Calculated properties

intermetallic CaAu5Ga2 (Immm); GGA-PBEsol; E_form: -0.38 eV/atom
AgAuCd4Ga2O8 (C2); GGA-PBEsol; E_form: -1.02 eV/atom
Rb3RhCl2F4 (C2/m); SevenNet-0 (machine-learned potential); E_form: -2.04 eV/atom
SrCaPtAu (F-43m); PET-OMAD-S (machine-learned potential); E_form: -0.70 eV/atom